1. Ag2HgSiS3Se (No. 8), indium atom occupying a silicon lattice site, substituted fraction x = 1/4: HSE06 calculated largest spacing between adjacent energy levels near the Fermi level 1.293 eV, calculated energy gap between occupied and unoccupied states 0.000 eV
2. In5GaP5As (No. 8), aluminum atom occupying an indium lattice site (site 1 of 5), substituted fraction x = 1/15: DD-r²SCANH calculated largest spacing between adjacent energy levels near the Fermi level 1.571 eV, calculated energy gap between occupied and unoccupied states 1.571 eV
3. Ba3YSb3 (No. 15): HSE06 calculated largest spacing between adjacent energy levels near the Fermi level 0.762 eV, calculated energy gap between occupied and unoccupied states 0.762 eV
4. ordered K1.5Na0.5CuP (No. 6), cesium atom occupying a potassium lattice site (site 2 of 3), substituted fraction x = 1/12: HSE06 calculated largest spacing between adjacent energy levels near the Fermi level 1.626 eV, calculated energy gap between occupied and unoccupied states 1.626 eV